Formula, Space group, Functional, Remark, Energy of formation [eV/atom]
AsC₆P₂Se₃Zr₁₂, P-62m, r²SCAN, -, -1.3
Ta3Mo, Imma, PET-OMAD-S (machine-learned potential), -, -0.1
ordered Mg₀.₅Hg₀.₅Te, I-42d, PBEsol, -, -0.5
Ge₂Si, C2, PBEsol, -, 0.1
scandium sesquiselenide, P2₁/m, mBEEF, doubtful: it includes the strain energy of another functional's geometry, -1.8
La4PSe2S, I4/mmm, vdW-DF3-opt1, -, -2.0
AgAs₂, P2₁/c, PBEsol, -, 0.1
Hf₂InPt₂Sb, I-42d, PBEsol, -, -0.9
NbRhAs2, Pnma, r²SCAN+SOC, -, -0.7
Ag₂In₂MgSr, P-3m1, N12, doubtful: it includes the strain energy of another functional's geometry, -0.2
Ti4Ru2NiPtBi4, I-4, r²SCAN, -, -0.4
TaWN2, Pc, PBEsol, -, -0.8